## monoclinic hafnium dioxide (space group P2₁/c, No. 14), Si replacing Hf complexed with a vacancy on the O sublattice, charge +1, spin 1/2, on the O site with 3 Hf at a mean 2.08 Å, about C1 symmetry, nucleus: Hf with 7 O at 2.02 to 2.36 Å, 3.46 Å from the atom with the most spin
DD-PBE0 on HSE06 geometries results
remark: hardly checked against measurements for such a metal; this charge is never the stable one; the orbital term is left out, and may be large; the isotropic part lacks core polarization
isotropic ¹⁷⁷Hf hyperfine coupling a: 11.4 MHz
axial ¹⁷⁷Hf hyperfine coupling b (A∥ = a + 2b): 0.31 MHz

## ordered Hf₀.₅Zr₀.₅O₂ (space group Pc, No. 7), Ti replacing Hf, polar orthorhombic phase, Hf and Zr in alternate (001) planes, charge -2, spin 1, about C1 symmetry, nucleus: Hf with 7 O at 2.06 to 2.23 Å, 3.46 Å from the atom with the most spin
DD-PBE0 on HSE06 geometries results
remark: hardly checked against measurements for such a metal; the isotropic part lacks core polarization
isotropic ¹⁷⁷Hf hyperfine coupling a: 4.20 MHz
axial ¹⁷⁷Hf hyperfine coupling b (A∥ = a + 2b): -0.16 MHz

## hafnon (hafnium orthosilicate), vacancy on the Si sublattice, charge -3, spin 1/2, about Cs symmetry, nucleus: Hf with 8 O at 1.91 to 2.35 Å, 4.5 Å from the atom with the most spin
PBEsol on HSE06 geometries results
remark: this charge is never the stable one; the isotropic part lacks core polarization
isotropic ¹⁷⁷Hf hyperfine coupling a: 9.12 MHz
axial ¹⁷⁷Hf hyperfine coupling b (A∥ = a + 2b): 1.11 MHz